Relaxed structures from a DFT study of interstitial H near the interface of amorphous Al2O3 on amorphous Si3N4

They can include metastable forms and reference structures, such as a clean host or a free molecule. Learned potentials proposed many of the starting structures, and made any amorphous part.

A periodic cell (Al52HN72O78Si54, charge +1), relaxed in HSE06:
257
Lattice="11 0 0 0 11 0 0 0 22.616" pbc="T T T"
Si 5.837 1.131 0.234
N 6.613 2.672 0.233
O 0.107 4.73 0.231
Si 0.869 6.189 0.156
N 4.526 4.842 0.284
N 10.729 1.915 0.411
N 0.123 10.227 0.444
O 0.003 7.516 0.504
Si 10.134 8.883 0.723
N 2.284 3.22 0.782
Si 5.995 4.19 0.773
Al 2.002 9.894 0.765
Al 8.793 2.361 0.971
O 8.606 0.558 1.114
Si 3.171 1.741 1.076
N 2.193 6.027 1.185
N 1.966 0.614 1.333
Si 3.145 4.611 1.289
Si 3.298 7.31 1.424
N 6.908 9.12 1.407
Si 0.297 0.65 1.514
N 8.766 6.038 1.679
N 6.07 0.562 1.811
N 2.478 8.675 2.031
Si 7.503 10.696 1.997
N 9.507 8.982 2.275
N 6.43 4.656 2.35
N 4.687 6.994 2.4
N 4.045 1.875 2.549
Si 5.848 8.34 2.542
Si 8.637 7.494 2.629
N 8.835 3.164 2.687
Si 8.143 4.741 2.676
N 3.676 4.484 2.977
N 10.925 0.316 3.149
Si 4.888 0.395 3.05
N 4.825 9.582 3.135
Si 5.1 5.454 3.175
N 7.08 7.476 3.362
Si 3.184 9.287 3.465
Si 9.701 10.127 3.595
N 8.095 10.779 3.643
Si 3.373 2.937 3.718
N 2.854 10.954 3.896
N 1.689 2.51 3.981
Si 1.335 0.841 4.053
N 0.363 4.937 4.14
N 9.458 7.204 4.062
Si 8.869 3.108 4.442
N 5.619 0.724 4.548
N 8.427 4.965 4.46
Si 10.144 5.819 4.702
Si 7.244 6.435 4.722
N 5.702 5.64 4.795
Si 7.223 0.443 4.976
Si 0.715 3.576 4.983
N 2.751 8.803 5.123
N 10.038 9.502 5.17
N 7.694 2.191 5.296
N 4.03 2.8 5.35
N 10.243 2.8 5.503
Si 9.331 7.975 5.597
Si 2.726 10.501 5.589
N 1.172 0.242 5.682
Si 4.9 1.4 5.894
N 7.632 7.477 6.017
N 10.256 6.687 6.224
Si 5.205 5.526 6.417
N 7.218 10.319 6.351
Si 10.887 10.417 6.356
N 1.504 3.736 6.523
Si 2.949 7.837 6.484
N 3.822 0.287 6.614
Si 3.173 3.446 6.695
N 4.629 7.238 6.716
Si 7.192 2.909 6.806
N 9.76 0.51 7.058
N 3.795 4.958 7.066
Si 7.193 8.684 7.093
N 6.056 1.65 7.181
Si 10.05 2.175 7.171
N 6.29 4.385 7.259
N 1.847 6.74 7.253
Si 8.38 10.704 7.548
Si 0.165 6.51 7.588
N 0.459 9.419 7.625
N 8.789 9.008 7.693
N 8.633 2.885 7.823
N 3.201 8.985 7.845
N 3.502 2.529 8.128
Si 0.889 3.929 8.146
Si 3.532 0.836 8.205
Si 2.938 5.841 8.245
Si 4.57 8.003 8.223
N 0.266 2.386 8.485
N 10.706 5.074 8.49
N 6.177 8.453 8.578
Si 10.173 8.865 8.626
Si 1.835 9.655 8.628
N 2.058 0.322 8.82
Si 6.28 1.124 8.812
Si 6.048 4.069 9.023
N 10.673 7.368 8.992
N 7.631 0.062 9.056
N 2.161 4.603 9.091
N 4.783 0.471 9.352
N 3.839 6.901 9.393
Si 8.3 3.252 9.477
N 6.709 2.559 9.57
Si 3.277 3.428 9.595
N 7.509 4.822 9.582
Si 1.204 1.541 9.68
N 4.683 4.309 10.009
Si 10.597 6.03 9.969
N 9.944 9.807 9.978
Si 6.211 8.457 10.308
N 1.627 9.164 10.271
Si 8.412 10.344 10.431
N 2.373 2.435 10.639
Al 3.084 8.145 10.689
N 9.357 3.079 10.82
Si 7.666 5.739 10.907
O 6.304 6.762 10.856
Si 4.611 10.889 10.923
N 0.302 0.85 10.988
Al 4.558 5.84 10.967
O 9.228 6.148 10.958
N 4.738 9.13 10.955
Si 0.322 10.064 10.961
O 0.728 5.93 11.09
N 7.511 9.053 11.196
Si 9.864 1.615 11.568
N 8.689 0.435 11.68
O 3.442 6.919 11.927
O 3.304 0.095 11.967
N 5.713 0.491 12.088
Al 2.66 1.76 12.326
Al 9.247 4.035 12.402
O 7.656 4.971 12.447
O 0.028 9.607 12.441
Al 0.94 5.815 12.789
Al 7.374 0.326 12.877
O 4.941 5.245 12.852
Al 7.344 8.463 12.964
O 4.001 2.771 13.126
O 9.842 2.345 13.183
O 10.565 4.73 13.277
Al 4.794 10.241 13.268
O 1.985 4.45 13.369
Al 4.388 7.059 13.419
Al 5.353 1.744 13.454
O 6.207 7.245 13.497
O 1.438 1.707 13.717
O 1.143 7.21 13.737
Al 9.946 9.739 13.709
O 8.902 8.273 13.816
O 6.603 9.842 13.847
O 7.08 1.768 13.944
Al 0.612 3.363 13.916
Al 6.549 5.482 13.852
O 3.983 8.785 13.883
Al 3.666 4.391 13.974
O 8.733 10.903 14.252
O 4.474 0.502 14.441
H 3.319 8.851 14.588
O 3.802 6.184 14.815
Al 8.797 1.712 14.85
O 0.269 9.859 14.91
Al 0.989 0.544 15.054
O 7.889 5.969 15.102
Al 0.828 8.179 15.062
O 5.981 4.299 15.172
Al 8.814 7.432 15.421
O 8.748 3.408 15.499
Al 7.474 10.268 15.554
O 10.495 1.26 15.712
O 0.56 3.558 15.692
O 3.394 3.713 15.691
O 10.516 7.398 16.01
O 2.353 0.123 16.073
O 2.298 8.342 16.076
Al 4.28 0.273 16.186
Al 7.503 4.578 16.228
Al 3.083 6.744 16.28
O 8.091 8.774 16.333
O 8.169 0.86 16.434
O 6.031 10.694 16.415
Al 4.97 3.492 16.521
O 1.711 5.703 16.594
Al 10.073 3.537 16.654
Al 1.964 3.943 16.704
O 4.906 1.78 16.826
Al 0.115 6.257 17.227
Al 6.624 1.309 17.289
O 9.743 5.151 17.316
Al 2.333 9.747 17.267
Al 9.915 0.791 17.365
O 6.827 3.197 17.379
O 6.782 5.675 17.581
O 3.986 10.138 17.585
O 4.127 6.816 17.681
O 9.603 2.466 17.985
O 9.567 10.173 18.049
O 4.547 4.145 18.117
Al 8.2 8.951 18.232
O 0.508 0.776 18.334
O 1.48 3.418 18.313
Al 5.833 6.968 18.253
O 6.347 8.605 18.299
O 1.322 9.22 18.551
Al 5.41 10.099 18.652
O 6.695 0.383 18.833
Al 6.296 4.328 18.773
O 0.807 6.416 18.816
O 8.964 7.426 18.825
Al 3.65 6.215 19.333
Al 10.981 10.271 19.274
Al 1.469 1.902 19.418
Al 9.146 5.769 19.435
Al 9.199 3.146 19.535
O 7.899 4.462 19.625
O 3.255 1.787 19.698
Al 4.01 3.364 19.683
O 10.323 4.477 19.767
Al 1.083 4.797 19.938
O 5.364 6.152 19.85
Al 1.262 7.797 19.868
O 2.929 4.78 19.99
O 3.07 7.72 20.01
O 8.006 9.445 20.063
O 5.692 3.42 20.214
O 4.504 10.158 20.165
Al 7.895 0.283 20.304
O 9.793 0.257 20.437
O 8.105 2.078 20.37
O 10.864 8.777 20.394
Al 9.208 8.191 20.613
O 1.395 0.507 20.687
O 1.02 3.13 20.916
Al 3.319 0.344 20.974
O 9.066 6.462 21.112
Al 7.216 3.398 21.24
O 1.125 6.306 21.162
Al 4.096 8.703 21.192
O 5.91 8.099 21.48
Al 10.931 0.504 21.698
O 6.749 0.053 21.797
Al 5.329 6.339 21.884
O 2.873 9.768 21.9
O 6.834 5.263 22.23
Al 7.051 9.238 22.209
O 8.784 3.733 22.284
O 8.867 8.797 22.284
N 4.19 1.206 22.406
Al 8.705 5.483 22.547
O 3.918 7.448 22.503
Si 0.784 3.244 22.578

A periodic cell (Al52HN72O78Si54, charge +1), relaxed in HSE06:
257
Lattice="11 0 0 0 11 0 0 0 22.616" pbc="T T T"
Si 0.86 6.198 0.145
Si 5.822 1.128 0.24
N 6.601 2.668 0.221
O 0.091 4.741 0.218
N 4.516 4.84 0.284
N 10.72 1.927 0.417
O 10.992 7.527 0.487
N 0.1 10.234 0.453
Si 10.109 8.888 0.714
N 2.272 3.222 0.784
Si 5.986 4.183 0.773
Al 1.971 9.885 0.787
Al 8.781 2.359 0.971
O 8.588 0.557 1.101
Si 3.156 1.741 1.089
N 2.18 6.027 1.18
N 1.95 0.612 1.333
Si 3.134 4.611 1.294
Si 3.283 7.306 1.447
N 6.884 9.118 1.406
Si 0.284 0.658 1.526
N 8.763 6.029 1.667
N 6.056 0.558 1.811
N 2.462 8.669 2.047
Si 7.492 10.693 1.998
N 6.422 4.65 2.347
N 9.483 8.981 2.263
N 4.677 6.984 2.411
N 4.038 1.875 2.55
Si 8.643 7.478 2.63
Si 5.843 8.329 2.551
N 8.825 3.159 2.68
Si 8.137 4.736 2.672
N 3.666 4.48 2.977
Si 4.871 0.387 3.057
N 4.82 9.571 3.14
N 10.917 0.312 3.154
Si 5.092 5.443 3.181
N 7.081 7.457 3.353
Si 3.179 9.277 3.478
Si 9.691 10.121 3.594
N 8.088 10.778 3.637
Si 3.365 2.932 3.724
N 2.858 10.949 3.895
N 1.683 2.501 3.975
N 9.483 7.201 4.048
Si 1.335 0.833 4.058
N 0.36 4.921 4.124
Si 8.863 3.103 4.439
N 8.424 4.963 4.449
N 5.612 0.722 4.545
Si 10.152 5.813 4.694
Si 7.234 6.418 4.721
N 5.696 5.625 4.795
Si 7.216 0.441 4.974
Si 0.709 3.567 4.979
N 2.745 8.794 5.123
N 10.038 9.493 5.16
N 7.686 2.19 5.289
N 4.025 2.796 5.348
N 10.237 2.792 5.494
Si 9.335 7.964 5.591
Si 2.727 10.491 5.596
N 1.173 0.231 5.678
Si 4.897 1.397 5.895
N 7.638 7.465 5.999
N 10.259 6.672 6.216
N 7.215 10.306 6.336
Si 5.198 5.518 6.423
Si 10.886 10.406 6.351
N 1.497 3.726 6.517
Si 2.949 7.823 6.485
N 3.821 0.283 6.611
Si 3.166 3.439 6.695
N 4.627 7.227 6.711
Si 7.188 2.905 6.806
N 9.756 0.5 7.042
N 3.788 4.949 7.063
Si 7.193 8.668 7.079
N 6.056 1.642 7.175
Si 10.047 2.164 7.166
N 6.287 4.379 7.26
N 1.846 6.728 7.251
Si 8.377 10.692 7.532
Si 0.165 6.495 7.583
N 0.464 9.403 7.609
N 8.796 8.996 7.668
N 8.633 2.878 7.815
N 3.204 8.977 7.83
N 3.497 2.521 8.123
Si 0.887 3.916 8.144
Si 3.53 0.828 8.206
Si 4.566 7.989 8.228
Si 2.939 5.831 8.254
N 0.263 2.371 8.475
N 10.706 5.062 8.488
N 6.188 8.425 8.548
Si 10.176 8.854 8.609
Si 1.84 9.638 8.62
N 2.054 0.308 8.811
Si 6.276 1.113 8.81
N 7.629 0.049 9.037
Si 6.046 4.063 9.029
N 10.663 7.355 8.982
N 2.156 4.589 9.086
N 4.778 0.47 9.347
N 3.839 6.88 9.391
Si 8.302 3.244 9.471
N 6.712 2.549 9.565
Si 3.277 3.421 9.594
N 7.513 4.811 9.58
Si 1.201 1.526 9.672
N 4.68 4.304 10.009
Si 10.607 6.021 9.966
N 9.953 9.806 9.952
Si 6.213 8.439 10.277
N 1.632 9.139 10.255
Si 8.417 10.328 10.406
N 2.36 2.429 10.627
Al 3.092 8.114 10.695
N 9.365 3.068 10.809
O 6.316 6.751 10.848
Si 7.673 5.73 10.904
N 4.728 9.105 10.858
Si 0.333 10.043 10.943
Si 4.595 10.849 10.909
N 0.308 0.833 10.987
Al 4.584 5.809 11.036
O 9.243 6.118 10.959
O 0.742 5.938 11.086
N 7.516 9.036 11.159
Si 9.869 1.605 11.557
N 8.698 0.42 11.655
O 3.284 0.081 11.943
O 3.463 6.908 11.953
N 5.688 0.461 12.068
Al 2.655 1.742 12.305
Al 9.259 4.045 12.379
O 7.669 4.97 12.444
O 0.036 9.556 12.411
Al 7.357 0.32 12.813
O 4.981 5.178 12.826
Al 0.959 5.817 12.786
Al 7.338 8.454 12.93
O 3.99 2.773 13.07
O 9.846 2.343 13.174
O 10.577 4.725 13.267
Al 4.724 10.245 13.322
Al 5.36 1.766 13.378
O 1.993 4.446 13.365
Al 4.338 7.247 13.482
O 6.205 7.244 13.486
O 1.438 1.7 13.716
Al 9.969 9.736 13.68
Al 6.521 5.49 13.828
O 1.166 7.187 13.761
O 8.904 8.288 13.8
O 6.678 9.871 13.789
O 7.098 1.784 13.858
Al 0.626 3.362 13.9
Al 3.686 4.4 13.931
O 3.988 8.858 13.94
O 8.794 10.927 14.236
O 4.498 0.595 14.435
Al 8.77 1.723 14.794
O 3.833 6.161 14.793
O 0.292 9.878 14.885
Al 0.9 8.218 15.048
Al 0.992 0.548 15.052
O 7.903 5.986 15.086
O 6.011 4.293 15.191
Al 8.848 7.437 15.39
Al 7.528 10.254 15.443
O 8.733 3.396 15.499
O 10.473 1.254 15.736
O 0.571 3.536 15.684
O 3.417 3.637 15.665
O 10.542 7.412 15.985
O 2.352 0.143 16.108
Al 4.245 0.266 16.14
Al 7.524 4.626 16.22
Al 3.091 6.763 16.235
O 2.226 8.31 16.224
O 5.886 10.26 16.174
O 8.112 8.786 16.322
O 7.999 0.822 16.359
Al 4.997 3.449 16.479
H 5.746 9.374 16.521
Al 10.075 3.524 16.628
O 1.755 5.67 16.589
Al 1.99 3.918 16.683
O 5.115 1.689 16.752
Al 0.155 6.256 17.177
O 9.768 5.148 17.289
Al 2.357 9.747 17.3
Al 9.977 0.794 17.384
Al 6.758 1.506 17.429
O 6.886 3.285 17.445
O 6.798 5.729 17.566
O 4.003 10.23 17.647
O 4.139 6.831 17.653
O 9.544 2.446 17.96
O 9.578 10.2 18.05
O 4.552 4.09 18.076
Al 5.834 7.003 18.223
Al 8.216 8.971 18.205
O 1.49 3.411 18.305
O 6.306 8.663 18.259
O 0.507 0.803 18.373
O 1.369 9.286 18.634
O 6.685 0.379 18.795
Al 6.27 4.431 18.8
O 0.799 6.438 18.796
O 8.932 7.438 18.821
Al 5.375 10.137 18.774
Al 3.657 6.227 19.297
Al 10.991 10.288 19.31
Al 1.473 1.926 19.44
Al 9.158 5.782 19.42
Al 9.174 3.166 19.512
O 7.895 4.492 19.636
O 3.257 1.783 19.71
Al 4.007 3.362 19.661
O 10.325 4.472 19.738
O 5.387 6.125 19.789
Al 1.086 4.81 19.914
Al 1.261 7.81 19.864
O 2.938 4.792 19.954
O 3.086 7.715 20.012
O 7.99 9.457 20.028
O 5.682 3.44 20.206
Al 7.909 0.278 20.325
O 8.072 2.079 20.322
O 4.491 10.17 20.253
O 10.842 8.774 20.388
O 9.783 0.261 20.46
Al 9.186 8.192 20.6
O 1.38 0.53 20.714
O 1.025 3.15 20.914
Al 3.276 0.347 21.017
O 1.127 6.311 21.149
O 9.076 6.462 21.105
Al 7.203 3.402 21.23
Al 4.064 8.691 21.227
O 5.898 8.082 21.463
Al 10.917 0.519 21.723
O 6.739 0.048 21.788
Al 5.321 6.335 21.919
O 2.818 9.748 21.909
O 6.827 5.26 22.229
Al 7.024 9.229 22.221
O 8.776 3.72 22.26
O 8.842 8.806 22.266
N 4.173 1.2 22.42
Al 8.711 5.473 22.536
O 3.92 7.45 22.53
Si 0.775 3.255 22.578

A periodic cell (Al52HN72O78Si54, net moment 1 μB), relaxed in HSE06:
257
Lattice="11 0 0 0 11 0 0 0 22.616" pbc="T T T"
Si 0.868 6.205 0.139
Si 5.831 1.137 0.239
N 6.623 2.669 0.233
O 0.094 4.751 0.223
N 4.52 4.82 0.304
N 10.726 1.931 0.42
O 0.007 7.532 0.506
N 0.117 10.24 0.457
Si 10.129 8.895 0.724
N 2.267 3.223 0.787
Si 5.996 4.186 0.782
Al 1.993 9.895 0.772
Al 8.775 2.366 0.964
O 8.599 0.562 1.113
Si 3.161 1.749 1.086
N 2.184 6.027 1.182
N 1.962 0.616 1.347
Si 3.136 4.61 1.295
Si 3.296 7.305 1.419
N 6.9 9.124 1.402
Si 0.294 0.663 1.524
N 8.768 6.03 1.682
N 6.062 0.565 1.814
N 2.478 8.673 2.032
Si 7.496 10.697 1.995
N 9.498 8.984 2.274
N 6.424 4.647 2.364
N 4.681 6.992 2.406
Si 5.847 8.336 2.537
N 4.04 1.881 2.554
Si 8.642 7.487 2.629
N 8.826 3.163 2.686
Si 8.136 4.74 2.68
N 3.66 4.488 2.989
Si 4.878 0.394 3.054
N 4.827 9.578 3.137
N 10.919 0.319 3.155
Si 5.09 5.451 3.178
N 7.081 7.469 3.355
Si 3.186 9.279 3.466
Si 9.694 10.129 3.594
N 8.09 10.783 3.641
Si 3.366 2.939 3.725
N 2.859 10.949 3.896
N 1.684 2.505 3.982
Si 1.338 0.835 4.054
N 0.356 4.926 4.135
N 9.473 7.205 4.054
Si 8.861 3.106 4.441
N 5.612 0.725 4.548
N 8.423 4.966 4.46
Si 10.143 5.817 4.699
Si 7.233 6.428 4.719
N 5.694 5.636 4.797
Si 7.216 0.444 4.975
Si 0.707 3.569 4.983
N 2.749 8.795 5.118
N 10.036 9.5 5.164
N 7.685 2.194 5.296
N 4.024 2.799 5.352
N 10.234 2.796 5.501
Si 9.332 7.971 5.593
Si 2.727 10.491 5.592
N 1.173 0.234 5.678
Si 4.894 1.399 5.896
N 7.634 7.473 6.002
N 10.255 6.681 6.219
N 7.214 10.312 6.341
Si 5.197 5.525 6.423
Si 10.885 10.414 6.352
N 1.495 3.73 6.521
Si 2.948 7.827 6.481
N 3.818 0.286 6.613
Si 3.165 3.444 6.698
N 4.623 7.232 6.715
Si 7.183 2.909 6.81
N 9.753 0.506 7.048
N 3.787 4.953 7.065
Si 7.189 8.673 7.082
N 6.051 1.646 7.179
Si 10.041 2.17 7.17
N 1.847 6.729 7.244
N 6.284 4.384 7.264
Si 8.375 10.697 7.538
Si 0.168 6.501 7.581
N 0.459 9.414 7.613
N 8.791 9 7.674
N 8.626 2.88 7.824
N 3.196 8.982 7.829
N 3.492 2.526 8.127
Si 0.88 3.924 8.145
Si 3.526 0.833 8.207
Si 4.559 7.996 8.232
Si 2.938 5.837 8.254
N 0.256 2.379 8.477
N 10.697 5.071 8.486
N 6.183 8.431 8.547
Si 10.173 8.858 8.611
Si 1.835 9.644 8.625
N 2.049 0.315 8.813
Si 6.269 1.116 8.813
N 7.625 0.056 9.042
Si 6.039 4.068 9.034
N 10.682 7.366 8.979
N 2.15 4.597 9.085
N 4.772 0.476 9.35
N 3.83 6.885 9.391
Si 8.291 3.245 9.48
N 6.701 2.552 9.569
Si 3.268 3.427 9.597
N 7.508 4.811 9.588
Si 1.193 1.532 9.674
N 4.671 4.31 10.011
Si 10.593 6.034 9.964
N 9.943 9.803 9.958
Si 6.201 8.44 10.277
N 1.626 9.145 10.261
Si 8.406 10.326 10.413
N 2.348 2.437 10.628
Al 3.088 8.117 10.701
N 9.347 3.066 10.822
O 6.306 6.751 10.839
N 4.717 9.112 10.842
Si 7.671 5.741 10.906
O 9.221 6.182 10.93
Si 0.323 10.046 10.947
Si 4.585 10.854 10.914
N 0.294 0.835 10.98
Al 4.586 5.805 11.059
O 0.721 5.93 11.088
N 7.499 9.041 11.161
Si 9.857 1.6 11.563
N 8.688 0.412 11.668
O 3.27 0.092 11.935
O 3.464 6.913 11.957
N 5.672 0.474 12.075
Al 2.645 1.75 12.308
Al 9.229 4.006 12.421
O 7.672 4.981 12.443
O 0.017 9.574 12.417
Al 7.342 0.33 12.828
O 4.984 5.167 12.827
Al 0.934 5.816 12.79
Al 7.32 8.468 12.936
O 3.97 2.787 13.065
O 9.833 2.328 13.177
O 10.559 4.715 13.267
Al 4.716 10.275 13.342
Al 5.345 1.79 13.385
O 1.979 4.449 13.361
O 6.188 7.248 13.457
Al 4.327 7.269 13.495
O 1.421 1.699 13.71
O 1.121 7.203 13.742
Al 9.943 9.758 13.684
O 7.083 1.807 13.847
Al 6.517 5.501 13.84
O 8.886 8.306 13.796
O 6.653 9.881 13.795
Al 0.623 3.362 13.899
Al 3.674 4.413 13.943
O 3.957 8.884 13.912
O 8.759 10.937 14.254
O 4.469 0.631 14.442
Al 8.731 1.723 14.824
O 3.766 6.162 14.76
O 0.269 9.895 14.883
Al 0.873 8.23 15.039
Al 0.969 0.562 15.062
O 7.907 5.997 15.071
O 6.008 4.322 15.195
Al 8.835 7.455 15.387
O 8.72 3.402 15.48
Al 7.496 10.266 15.483
O 0.577 3.512 15.676
O 3.428 3.66 15.684
O 10.442 1.254 15.751
O 10.523 7.431 15.979
O 2.333 0.168 16.11
H 5.566 9.316 16.112
Al 4.233 0.315 16.163
Al 3.049 6.768 16.222
O 2.205 8.327 16.201
O 5.839 10.261 16.154
Al 7.531 4.654 16.25
O 8.112 8.795 16.335
O 7.947 0.847 16.369
Al 5.02 3.497 16.525
Al 10.069 3.52 16.604
O 1.702 5.68 16.559
Al 1.984 3.936 16.688
O 5.115 1.723 16.782
O 9.737 5.145 17.23
Al 0.114 6.266 17.176
Al 5.811 7.265 17.294
Al 2.349 9.756 17.289
Al 9.965 0.803 17.41
Al 6.755 1.577 17.486
O 6.868 3.355 17.464
O 6.764 5.802 17.535
O 4.099 6.804 17.631
O 3.981 10.257 17.648
O 9.521 2.462 17.946
O 4.539 4.156 18.098
O 9.545 10.215 18.075
O 1.458 3.42 18.295
O 6.323 8.646 18.288
Al 8.175 8.96 18.252
O 0.49 0.818 18.39
O 1.349 9.294 18.612
Al 5.388 10.106 18.734
O 6.693 0.381 18.797
O 0.763 6.456 18.786
O 8.988 7.467 18.847
Al 6.205 4.644 18.889
Al 3.773 6.249 19.308
Al 10.984 10.29 19.313
Al 1.469 1.949 19.45
Al 9.145 3.215 19.48
Al 9.141 5.825 19.475
O 7.879 4.546 19.648
O 3.252 1.82 19.715
Al 4.013 3.404 19.677
O 10.312 4.505 19.716
Al 1.282 7.813 19.847
Al 1.087 4.841 19.887
O 2.913 4.828 19.922
O 5.347 5.973 20.011
O 3.101 7.731 19.986
O 7.987 9.463 20.076
O 5.698 3.401 20.19
O 4.508 10.186 20.229
Al 7.908 0.293 20.32
O 8.087 2.098 20.305
O 10.873 8.791 20.41
O 9.782 0.261 20.475
Al 9.214 8.216 20.621
O 1.392 0.546 20.722
O 1.008 3.17 20.909
Al 3.302 0.359 20.997
O 1.121 6.328 21.145
O 9.081 6.489 21.147
Al 7.194 3.403 21.221
Al 4.092 8.691 21.205
O 5.894 8.1 21.485
Al 10.927 0.525 21.722
O 6.749 0.068 21.796
Al 5.316 6.294 21.843
O 2.853 9.762 21.904
Al 7.036 9.235 22.2
O 8.788 3.721 22.259
O 6.841 5.249 22.262
O 8.863 8.821 22.286
N 4.183 1.212 22.422
O 3.906 7.432 22.502
Si 0.773 3.265 22.572
Al 8.706 5.471 22.55
